DFT results

Cu₂InAlTe₄ (I4̄2m, #121) was studied in r2SCAN+rVV10, where its electron effective mass in the ab plane equals 0.18 m_e and its electron effective mass along [001] equals 0.28 m_e.

Ag2OF2 (C2/m) was studied in DFT (r2SCAN), where its me* (7° from [100]) equals 2.3 m_e, its electron mass parallel to the b-axis equals 2.5 m_e and its electron effective mass at 7° from the normal to the ab plane equals 6.2 m_e.

Within DFT (r2SCAN), KCaCuH4 (P21/m) is found to have an electron mass parallel to the b-axis of 0.69 m_e, an electron effective mass perpendicular to the ab plane of 0.71 m_e and an electron effective mass along the a axis of 0.81 m_e.

MgAlF5 (C2/c) was studied in DFT (r2SCAN), where its electron effective mass along [001] equals 0.54 m_e, its electron mass parallel to the b-axis equals 0.54 m_e and its effective electron mass along a* equals 0.58 m_e.

Within r2SCAN+rVV10, K4CeY3Se8 (R-3m) is found to have an electron effective mass in the ab plane of 0.69 m_e and an electron effective mass along [001] of 0.89 m_e.

Within DFT (r2SCAN), ThB₂O₅ (C2/c, #15) is found to have a me* (4° from [100]) of 9.0 m_e, an electron effective mass at 4° from the normal to the ab plane of 15 m_e and an electron mass parallel to the b-axis of 16 m_e.

Within r2SCAN+U, RaV(PO₄)₂ (C2/m, #12) is found to have an electron effective mass along the a axis of 2.2 m_e and an electron mass parallel to the b-axis of 5.7 m_e.

Within r2SCAN+U, NiPdO₃ (R3̄, #148) is found to have an electron effective mass in the ab plane of 3.0 m_e and an electron effective mass along [001] of 1.9 m_e.

Within DFT (r2SCAN), KBS₄O₁₂Cl₄ (Cc, #9) is found to have an electron effective mass m* along a direction tilted 18° from the reciprocal axis a* of 1.1 m_e, an electron mass 18° off the c-axis of 11 m_e and an electron mass parallel to the b-axis of 13 m_e.

Within r2SCAN+rVV10, TlPb₂PuBr₈ (P2/m, #10) is found to have an electron effective mass along [101] of 4.7 m_e and an electron effective mass along [101̄] of 48 m_e.

Zn3(VO)2(PO4)4 (Fmm2) was studied in DFT (r2SCAN), where its electron mass parallel to the b-axis equals 2.2 m_e and its electron effective mass along the a axis equals 2.4 m_e.

Within r2SCAN+rVV10, CPO₂NF₂ (I4̄, #82) is found to have an electron effective mass in the ab plane of 12 m_e and an electron effective mass along [001] of 5.9 m_e.

MnBr₂F₈ (P1̄, #2) was studied in r2SCAN+rVV10, where its electron effective mass along a direction 23° from [111] equals 5.7 m_e, its electron effective mass along a direction 12° from [011̄] equals 16 m_e and its electron effective mass along a direction 9° from [11̄1̄] equals 36 m_e.

Within r2SCAN+U, NiAl₂TeO₆ (C2/c, #15) is found to have an electron mass parallel to the b-axis of 0.94 m_e, an electron mass 2° off the c-axis of 1.9 m_e and an electron effective mass m* along a direction tilted 2° from the reciprocal axis a* of 25 m_e.

Within DFT (r2SCAN), Ra₃SrZn₂W₂O₁₂ (R3m, #160) is found to have an electron effective mass in the ab plane of 1.6 m_e and an electron effective mass along [001] of 1.6 m_e.

LiBiCu2F8 (I422) was studied in DFT (r2SCAN), where its electron effective mass in the ab plane equals 28 m_e.

Within r2SCAN+U, BaMnO₄ (P2₁2₁2₁, #19) is found to have an electron effective mass along the a axis of 8.4 m_e, an electron effective mass along [001] of 12 m_e and an electron mass parallel to the b-axis of 15 m_e.

AuSnAsTe₃ (P2₁/m, #11) was studied in r2SCAN+rVV10, where its me* (2° from [100]) equals 0.15 m_e, its electron mass parallel to the b-axis equals 0.18 m_e and its electron effective mass at 2° from the normal to the ab plane equals 0.35 m_e.

Within r2SCAN+rVV10, NaTl₃Ce₂S₆ (C2/m, #12) is found to have an electron effective mass along the a axis of 49 m_e.

CsTlCrCl6 (P312) was studied in r2SCAN+U+rVV10, where its electron effective mass in the ab plane equals 2.8 m_e and its electron effective mass along [001] equals 3.6 m_e.

Within r2SCAN+rVV10, C₁₀H₆O₄ (P2₁/c, #14) is found to have a me* (6° from [100]) of 1.3 m_e and an electron effective mass at 6° from the normal to the ab plane of 5.2 m_e.

Ca2BeN2 (I4/mmm) was studied in DFT (r2SCAN), where its electron effective mass in the ab plane equals 0.43 m_e and its electron effective mass along [001] equals 0.28 m_e.

Within r2SCAN+rVV10, La₂HgI₆ (P3̄1m, #162) is found to have an electron effective mass in the ab plane of 7.5 m_e and an electron effective mass along [001] of 11 m_e.

Within DFT (r2SCAN), Pb5Zr3Ti2O15 (Cmm2) is found to have an electron effective mass along the a axis of 0.63 m_e, an electron mass parallel to the b-axis of 3.0 m_e and an electron effective mass along [001] of 6.7 m_e.

Within DFT (r2SCAN), SrYb(OH)2Cl2 (P3m1) is found to have an electron effective mass in the ab plane of 0.44 m_e and an electron effective mass along [001] of 0.46 m_e.

Within r2SCAN+rVV10, C₁₄H₁₀Cu₂N₆O (Pc, #7) is found to have an electron mass 2° off the c-axis of 3.0 m_e, an electron effective mass m* along a direction tilted 2° from the reciprocal axis a* of 20 m_e and an electron mass parallel to the b-axis of 21 m_e.

Ra₂AcRuO₆ (C2/m, #12) was studied in DFT (r2SCAN), where its electron mass parallel to the b-axis equals 0.78 m_e, its electron effective mass along [001] equals 0.82 m_e and its effective electron mass along a* equals 13 m_e.

K3TlMn2Br8 (P-3m1) was studied in r2SCAN+U+rVV10, where its electron effective mass in the ab plane equals 2.1 m_e and its electron effective mass along [001] equals 5.9 m_e.

Lu3AlO6 (Cmc21) was studied in DFT (r2SCAN), where its electron effective mass along the a axis equals 0.39 m_e, its electron mass parallel to the b-axis equals 0.43 m_e and its electron effective mass along [001] equals 0.46 m_e.

Within DFT (r2SCAN), Cs₃Ag₂F₉ (P3̄m1, #164) is found to have an electron effective mass in the ab plane of 2.4 m_e.

K2CdCl4 (Pbam) was studied in r2SCAN+rVV10, where its electron effective mass along [001] equals 0.41 m_e, its electron mass parallel to the b-axis equals 0.51 m_e and its electron effective mass along the a axis equals 0.57 m_e.

Tl₃TeCl₇ (Cm, #8) was studied in r2SCAN+rVV10, where its me* (4° from [100]) equals 0.23 m_e, its electron mass parallel to the b-axis equals 0.91 m_e and its electron effective mass at 4° from the normal to the ab plane equals 2.0 m_e.